Simulation summary

Compound	Space group	Case	experimental value	Functional	Remark	Result
ordered Ga0.8Al0.2As	I-4m2	-	Ga0.8Al0.2As (alloy, F-43m): band gap = 1.7 eV (film, host layers of quantum well solar cell)	HSE06@PBE	-	calculated largest energy gap near the Fermi level 1.456 eV; calculated highest occupied to lowest unoccupied eigenvalue gap 1.456 eV
ordered In0.5Ga0.5S0.5Se0.5	P3m1	nanosheet, 4 ML	-	HSE06+D3	-	calculated smallest direct gap 1.754 eV; harmonic mean of the directional hole effective masses 4.251 mₑ
CuZrGe	Pnma	(0 0 1) facet, 11.0 Å slab	-	HSE06	doubtful: it includes the strain energy of another functional's geometry	γ_surf 2.19 J m⁻²
Si11C	Pmm2	bismuth substitutional on silicon (Bi_Si) (site 5 of 7), site fraction 1/44	-	r²SCAN	-	lattice parameter a 3.749 Å; cell length b 11.29 Å; lattice parameter c 5.256 Å; mean dopant-site bond length (CN = 4) 2.611 Å; change in cell volume per atom 1.556 %
Ga3B4P7	I-4m2	aluminum substitutional on boron (Al_B) (site 1 of 2), doped with 12.5% aluminum	-	HSE06	-	lattice parameter a 3.500 Å; lattice parameter c 35.76 Å; mean dopant-site bond length (CN = 4) 2.300 Å; change in cell volume per atom 4.289 %
LaIrCoSi2	I-4m2	neutral Si-on-Co antisite, 25-atom cell, from the pure elements	-	r²SCAN	-	formation enthalpy 1.29 eV
FeScSi	I4/mmm	(1 0 0) facet, 3.8 Å slab	-	r²SCAN	doubtful	WF 3.75 eV
FeNi2	Cmcm	-	-	PBEsol	-	cell volume per atom 10.7 Å³ per atom
WYC2	Pnma	(1 1 0) facet, 5.8 Å slab	-	WC	-	WF 3.74 eV
SnZnTi2	I4/mmm	tantalum substitutional on titanium (Ta_Ti), site fraction 1/18	-	PBEsol	-	substitution energy E_sub 0.71 eV
Sr2Au3Al6	P-62m	-	-	SG4	-	calculated Eg 0.00 eV
Au4AgCu2Sn5	P3m1	Pt substituting for Au (site 2 of 4), 1 in 12	-	r2SCAN+SOC	doubtful: it includes the strain energy of another functional's geometry	substitution energy E_sub -0.80 eV
RbLiSnF6	P312	neutral F vacancy, 27-atom cell	-	DD-RSH-CAM	-	calculated highest occupied to lowest unoccupied eigenvalue gap 5.636 eV; cell spin magnetic moment 1 μ_B; largest on-site spin moment 0.166 μ_B
YLuS3	Cmcm	(110) surface, 14.3 Å film	-	r2SCAN+rVV10	-	γ_surf 1.27 J m⁻²
AuCd-type PtMo	-	(1 1 0) facet, 8.1 Å slab	-	r²SCAN	-	electronic density of states near the Fermi level (within about 0.2 eV) 0.865 states/eV per atom
Zn3Pt2Ge2	P63/mmc	indium substitutional on zinc (In_Zn) (9-fold site), site fraction 1/18	-	r2SCAN+SOC	-	electronic density of states near the Fermi level (within about 0.4 eV) 0.269 states/eV per atom
Pd3Se	Cmcm	-	-	r²SCAN	-	calculated Eg 0.00 eV
Rh3Mg2Si	Cmmm	(0 1 0) facet, 6.3 Å slab	-	HSE06	-	WF 4.44 eV
Pd5ZnP	P4/mmm	neutral P-on-Zn antisite, 28-atom cell, from the pure elements	-	PBEsol	-	formation enthalpy 0.02 eV
barium hexafluorostannate	Fm-3m	neutral barium-site vacancy (V_Ba), 32 atoms per supercell	-	PBEsol	-	cell spin magnetic moment 2 μ_B; largest on-site spin moment 0.229 μ_B
Au4In3Sb	Pmm2	-	-	LDA	doubtful: it includes the strain energy of another functional's geometry	heat of formation -0.17 eV atom⁻¹
α-rhombohedral boron	-	-	B (phase not stated): band gap = 1.5 eV (approximate)	evGW@r2SCAN	-	calculated largest energy gap near the Fermi level 2.098 eV; calculated highest occupied to lowest unoccupied eigenvalue gap 2.098 eV
BiCa2Sb2	C2/m	-	-	HSE06	-	electronic density of states near the Fermi level (within about 0.4 eV) 0.331 states/eV per atom
orthorhombic silicon disulfide	-	-	-	LDA	-	calculated largest energy gap near the Fermi level 2.562 eV; calculated highest occupied to lowest unoccupied eigenvalue gap 2.562 eV